* cubic CdSe [#216]: PET-OMat-S (machine-learned potential) shear modulus (Hill average) 15.26 GPa, Young's modulus (Hill average) 41.06 GPa, elastic constant C11 56.22 GPa, elastic constant C12 38.39 GPa, elastic constant C44 21.86 GPa [measured: CdSe (F-43m): Young's modulus 53 GPa (film, on GaSb (211)B substrate, nanoindentation); CdSe (P63mc): shear modulus 15.3 GPa]
* PbAsSe, two-dimensional structure: r2SCAN+rVV10 calculated band gap 0.97 eV